Computed values

1. PuPdIn (space group P63/mmc): DFT-r2SCAN number of 5s electrons per indium atom in filled states 1.0, EF-referenced center of mass of the occupied In 5s partial DOS -5.82 eV, number of 5p electrons per indium atom in filled states 1.7, EF-referenced center of mass of the occupied In 5p partial DOS -2.44 eV